Simulation summary

Formula; Symmetry; System; Functional; Remark; Result; measured
gaseous MoCl5(NH3); -; -; PBE0-D3(BJ); -; "dipole moment μ 3.23 D; HOMO energy level -7.36 eV; computed energy difference between the LUMO and the HOMO 2.54 eV; zero-point vibrational energy (ZPVE) 121.2 kJ mol⁻¹; standard molar entropy at 298 K 443 J/(mol K); strongest IR band position (harmonic) 378 1/cm"; -
clean (110) surface of tungsten; -; "reaction Ru(tmm)(CO)3 → Ru(tmm)(CO)2* + CO* (Ru(tmm)(CO)3 = tricarbonyl(trimethylenemethane)ruthenium) at a full inhibitor layer of pyridine (bound by pyridine → C5H4N* + ½ H2; 4.7 per nm²), 1.48 nm² cell, gas at 10 Pa"; transition-state theory on optB88-vdW//r²SCAN+rVV10; "not checked against measurements; a higher saddle may lie on the way; an unconfirmed saddle; the inhibitors move aside, over an unknown barrier; with estimated vibrations"; "common logarithm of the net per-site reaction rate in s⁻¹ at 150 °C, competition from other reactions ignored -26.2; common logarithm of the net per-site reaction rate in s⁻¹ at 250 °C, competition from other reactions ignored -21.8; common logarithm of the net per-site reaction rate in s⁻¹ at 350 °C, competition from other reactions ignored -18.8"; -
gas-phase electron-impact dissociative ionization e + MoO2Cl(NH2) → MoO2Cl⁺ + NH2 + 2e; -; -; CCSD(T)//ωB97X-D3(BJ); "not checked against measurements; some of this molecule's thresholds have a large triples correction"; 0 K thermochemical limit for the reaction 13.21 eV; -
α-cristobalite SiO2(101) with 4.9 single silanols per nm²; -; reaction O-H* + SiH(NMe2)3 → O-Si(NMe2)3* + H2 (first ligand exchange), 1.63 nm² cell; RPBE//r²SCAN+rVV10; r2SCAN+rVV10 missed its lab check on barriers; "energy barrier measured from the adsorbed state 1.82 eV; ΔETS with reactants at infinite separation as reference 2.13 eV; reverse reaction barrier relative to the adsorbed product state 2.68 eV; ΔE‡_overall, largest rise from any state to a subsequent one, desorption step included 2.13 eV"; -
4H-SiC (P63mc) with Bi on 2.78% of the C sites (1.3×10²¹ cm⁻³); -; periodic array of neutral dopants, site beside 4 Si (hexagonal), at the undoped r2SCAN lattice, site symmetry 3m, no spin-orbit coupling; LAK on r²SCAN geometries; "not checked against measurements; another form is close in energy, and other methods may prefer it; its carriers are neither clearly free nor bound"; "spin magnetic moment per dopant atom 0.96 μ_B; magnetic moment of the bismuth atom 0.00 μ_B; magnetization on the sites adjacent to Bi 0.12 μ_B"; -
P + Pt system (two neutral atoms in free space); -; lowest electronic state found, relative to the separate atoms; scalar-relativistic Hartree-Fock; "not checked against measurements; lacks spin-orbit coupling, which matters here"; "V(r = 1 Å) 126.8 eV; V(r = 1.1 Å) 78.17 eV; V(r = 1.2 Å) 48.34 eV; V(r = 1.3 Å) 29.79 eV; V(r = 1.4 Å) 17.84 eV; V(r = 1.5 Å) 10.24 eV"; -
indium zinc oxide (amorphous, 1 In per 3 Zn); -; "Zn atom (neighbours O at 1.95, 1.98 and 2.01 Å; nearest metal Zn at 2.88 Å; 1.91 Å from the defect) with the most spin in its sphere at an O vacancy (charge +1; the missing O was bonded to 4 Zn; nearest metals Zn at 1.9 Å, Zn at 2.1 Å, Zn at 2.3 Å, Zn at 2.4 Å and Zn at 3.4 Å)"; LAK on r²SCAN geometries; "a learned potential made the glass; the structure isn't a minimum in HSE06; it may ionize in a larger cell; this form is never the stable one in HSE06"; "spin-up minus spin-down s-electron count in the atomic PAW sphere 0.062 electrons; p spin population ρp inside the atom's PAW sphere 0.052 electrons; d-orbital spin population in the atom's PAW sphere -0.004 electrons"; -
a-AlN; -; reaction Al-N + HCl → Al-Cl + H-N of one molecule with one Al-N bond, at one 1.9 Å bond picked as typical, with the attacked Al bonded to 4 N, and the leaving N to 4 Al at angles of 112°, 116° and 121° to the bond; PBE0-D3(BJ) on r²SCAN+rVV10 geometries; "the same calculation in r2SCAN+rVV10 missed its lab check on reaction energies; a learned potential made the glass; other bonds change too; the search is unsure in glasses with a metal; the molecule falls apart with no barrier; the attacked bond doesn't fully break"; overall reaction energy from the free gas molecule and guest-free glass to the product (negative if downhill) 2.06 eV; -
clean (0001) surface of the α polymorph of Al2O3; -; reaction H2 → H* + H* (dissociative adsorption), 1.37 nm² cell; RPBE//r²SCAN+rVV10; r2SCAN+rVV10 missed its lab check on barriers; "energy barrier measured from the adsorbed state 0.76 eV; ΔETS with reactants at infinite separation as reference 0.72 eV; Ea,rev 1.04 eV"; -
A15 PtNb3; Pm-3n, No. 223; r2SCAN structure; PBEsol; the lattice has imaginary phonons at 295 K in one or more functionals; vF (Fermi-surface average) 2.12 ×10⁵ m/s; -
LaF3(0001); -; ligand transfer F* + SiCl2(CH3)2 → Cl* + SiFCl(CH3)2, which hands Cl to a top La atom (originally bonded to 9 F), 1.33 nm² cell; ωB97M-V//r²SCAN+rVV10; "r2SCAN+rVV10 missed its lab check on barriers; other bonds change too"; "energy barrier from the adsorbed state 0.61 eV; saddle-point energy relative to the separated reactants -0.10 eV; activation energy of the reverse reaction, measured from the adsorbed products 1.35 eV; max_(i<j) (Ej − Ei) along the reaction path, including desorption 0.83 eV"; -
vacuum-separated HfO2 (100) slab containing 4 cation planes and constructed from the cubic structure (space group Fm-3m); -; bare; one-shot HSE06 on r²SCAN+rVV10 orbitals and geometries; "not checked against measurements; the film left that phase as it relaxed, and what it became depends on the search"; "slab energy in excess of the bulk crystal divided by the total area of both surfaces 0.996 J/m^2; ΔE vs. bulk monoclinic (P21/c) 632.8 meV per cation"; -
Pd5Ca; P6/mmm, No. 191; -; r²SCAN with spin–orbit coupling + Boltzmann transport; the same calculation in r2SCAN missed its lab check; "ρa(673 K), phonon-limited 54.7 μΩ cm; ρph along the c axis at 673 K 40.1 μΩ cm; ρph,avg at 673 K (average over directions) 48.8 μΩ cm"; -
pristine TiN (100) facet; -; Si atom (bonded to O and 3 C) of intact adsorbed SiMe3(OEt), coverage 0.86 per nm²; RPBE ΔSCF on r²SCAN+rVV10 geometries; "not checked against measurements; the hole is probably overscreened in this small cell"; core-level Si 2p3/2 binding-energy shift (relative to Si bonded to O and 3 C in gaseous SiMe3(OEt), after adding the adsorbate-free surface's work function) -0.81 eV; -
titanium trialuminide; I4/mmm, No. 139; -; r2SCAN; -; formation energy per atom -0.43 eV/atom; TiAl3 (γ, I4/mmm): formation enthalpy -142.3 kJ/mol
non-crystalline SiC hydrogenated to 42 at.% H (cell formula Si40C44H60); -; reaction Si-H + H2 → Si-H + H2 of one molecule with one Si-H bond, at one 1.48 Å bond picked as typical, with the attacked Si bonded to H at 1.48, C at 1.84, C at 1.88 and C at 1.95 Å, and the leaving H to 1 Si; r²SCAN+rVV10; "this method missed its lab check on reaction energies; the glass is a bond-switching model; an exchange, so it measures only a rearrangement of the glass"; "reaction Gibbs energy including by-product desorption to the gas phase at 25 °C and 1 bar of each gas 0.00 eV; reaction Gibbs energy including by-product desorption to the gas phase at 400 °C and 1 bar of each gas 0.00 eV; reaction Gibbs energy including by-product desorption to the gas phase at 900 °C and 1 bar of each gas 0.00 eV"; -
gas-phase dissociative ionization e⁻ + ZnMeF → ZnF⁺ + CH3 + 2 e⁻; -; -; CCSD(T)//ωB97X-D3(BJ); not checked against measurements; 0 K thermochemical limit for the reaction 12.68 eV; -
the aqueous cleavage of the Si-O bond of Si(OSiH3)2F-OSiH3 (a cluster model of SiO2) by NH2O⁻; -; 3 further explicit waters, etchant at 1 mol/L, associative path; B3LYP-D4/C-PCM; this method missed its lab check; free energy rise between the two structures that determine the ωB97M-V barrier (25 °C) 63.9 kJ mol⁻¹; -
β-gallium(III) oxide; -; Mo(i); G0W0 from r²SCAN + r²SCAN relaxation energies; "a lower state may be missing; less sure for a partly filled d or f shell; an unsure finite-size correction; the host's gap may be too narrow; not converged with the cell's size; not checked against measurements"; (+6/+5) charge transition level above the VBM 1.09 eV; -
the reaction TiI4* + AlH3* → AlH3I* + TiI3* on Al-terminated γ-TiAl(110); -; -; harmonic transition-state theory on r²SCAN+rVV10//rev-vdW-DF2; "the same calculation in rev-vdW-DF2 missed its lab check on barriers; a bond is so stretched that an adsorbate may be little more than its pieces; the energy of spin polarization is rev-vdW-DF2's; only an estimate, as no saddle converged; the slab's lower magnetic state isn't used; further bonds break past the saddle"; log10 of the backward rate constant in site⁻¹ s⁻¹ at 300 °C and unit coverages -6.0; -
bixbyite scandia; -; Cu(Sc), on the 8a site with 6 O neighbours at a mean 2.12 Å; r²SCAN with HSE06 band edges; "less sure for a partly filled d or f shell; the host's gap may be too narrow; this method missed its lab check"; "(+1/0) charge transition level above the VBM 0.82 eV; donor ionization energy (+1/0) 4.87 eV; acceptor ionization energy (0/−1) 2.28 eV; (0/−1) charge transition level below the CBM 3.42 eV; (−1/−2) charge transition level above the VBM 3.77 eV; (−1/−2) charge transition level below the CBM 1.93 eV"; -
Mo3Al8; C2/m, No. 12; C(i), cell with β = 101°; r2SCAN; -; "relaxation volume V_rel calculated with a supercell of 220 lattice sites 5.5 Å^3; shortest defect–Al distance 1.98 Å"; -
O vacancy with added NH near the interface of amorphous Al2O3 on bixbyite In2O3(001); -; 0.1 Å into the amorphous Al2O3 from interface 1; HISS; "one site in one model; shallow levels aren't counted"; "energetically favoured defect charge with the Fermi level at the VB edge of bixbyite-type In2O3 2 e; q_stable (EF = E_CBM of bixbyite In2O3) 0.00 e"; -
the gas-phase dissociation Si(vinyl)⁺ → Si⁺ + C2H3; -; -; ωB97M-V//ωB97X-D3(BJ); not checked against measurements; dissociation energy at 0 K 4.84 eV; -
Ga dangling bond back-bonded to three N atoms near the Al2O3/Al0.25Ga0.75N(0001) interface; -; 0.9 Å into the Al0.25Ga0.75N from interface 1, the Ga face, (0001), of Al0.25Ga0.75N against Al2O3, total charge 0, reaction: Ga• + H2 → Ga-H + H; HISS; "one path at one site in one model; the end was held apart, and is no minimum; not checked against measurements"; FS energy referenced to the separated reactants, neutral dangling bond and gas-phase H2 1.42 eV; -
bare Co(0001); -; "Cl atom (in Cl2MoO; bonded to Mo) of reacted MoOCl4 (split into Cl2MoO (on Co) and 2 × Cl (on Co)), coverage 1.19 per nm²"; RPBE ΔSCF on r²SCAN+rVV10 geometries; "its lab check passed, but had no case like this; other products may be lower"; Cl 2p3/2 core-level binding energy (CLBE, Fermi-level reference, aligned to one measured peak) 198.24 eV; -
complexation reaction [YF2(H2O)6]⁺ + F⁻ → [YF3(H2O)4] + 2 H2O in water; -; -; ωB97M-V/SMD//B3LYP-D4 with no outer waters; "this method missed its lab check; the method's mean absolute error on like measurements is 8.1 log units"; "common logarithm of the equilibrium binding constant at 25 °C 14.8; standard molar Gibbs energy of reaction at 25 °C -84.3 kJ mol⁻¹"; -
hydroxyl-covered hexagonal La2O3(0001) bearing 10.0 OH groups per square nanometer; -; "Hf atom (in C6H18HfN3; bonded to 3 N, and to 3 O of the surface) of the adsorbed product of the step O-H* + Hf(NMe2)4 → O-Hf(NMe2)3* + HNMe2, coverage 0.83 per nm²"; PBEsol ΔSCF on r²SCAN+rVV10 geometries; "its lab check passed, but had no case like this; one of several forms of this termination; the surface is metastable, as it has a lower form; its calibration, in a metal, may not carry over; the product may have lower forms; a little less sure, as it converged slowly; less sure for a transition metal in a compound"; hafnium 4f7/2 ionisation energy referred to the adsorbate-free surface's vacuum level after calibration against a single measured line 18.36 eV; -
the gas-phase ligand exchange Co(tmeda)Cl2 + Si2H6 → CoH(tmeda)Cl + SiH3SiH2Cl; -; tmeda: tetramethylethylenediamine; transition-state theory with Eckart tunneling on PW6B95-D3(BJ)//ωB97X-D3(BJ); not checked against measurements; "log10 of the high-pressure-limit rate constant (cm³ molecule⁻¹ s⁻¹) at 100 °C -27.8; log10 of the high-pressure-limit rate constant (cm³ molecule⁻¹ s⁻¹) at 200 °C -25.1; log10 of the high-pressure-limit rate constant (cm³ molecule⁻¹ s⁻¹) at 300 °C -23.4; log10 of the high-pressure-limit rate constant (cm³ molecule⁻¹ s⁻¹) at 400 °C -22.1"; -
Al in place of one Si atom 4.5 Å below the Si-terminated hexagonal MoSi2(10-11) surface; -; -; rev-vdW-DF2; -; "signed vertical distance of Al above the clean slab's top atoms -4.53 Å; displacement Δr of Al from its nominal lattice site 0.01 Å; nearest Al–Si separation 2.56 Å; nearest Al–Mo separation 2.61 Å; net charge on aluminum (Bader partitioning) 1.67 e; maximum relaxation distance of any host atom 0.06 Å"; -
gas-phase dissociative electron attachment e⁻ + GaMe2(SiMe3) → GaMe2 + SiMe3⁻; -; -; B2GP-PLYP-D3(BJ)//ωB97X-D3(BJ); not checked against measurements; 0 K thermochemical limit for the reaction 2.18 eV; -
initially bare Ru(0001), after adsorbing 7.9 O per nm²; -; reaction H2O(g) → O(surface) + H2(g), 0.76 nm² cell; RPBE//r²SCAN+rVV10; r2SCAN+rVV10 missed its lab check; average reaction energy from zero to this coverage 0.08 eV; -